{"formula": "F/Si(100) at a coverage of 13.5 atoms/nm² (starting from the clean p(2×2) buckled-dimer surface)", "case": "one impact of a neutral 50 eV Ar atom, 30° off-normal incidence, trajectory 1.53 Å from F sitting 1.0 Å above the top and 1.74 Å from F sitting 0.9 Å above the top, 0 K substrate, depths referenced to the uppermost host atom, positive downward, negative above it", "xc": "r2SCAN molecular dynamics", "remark": "one trajectory, not a mean", "depth z of the projectile 453.1 fs into the simulation [Å]": -1.65}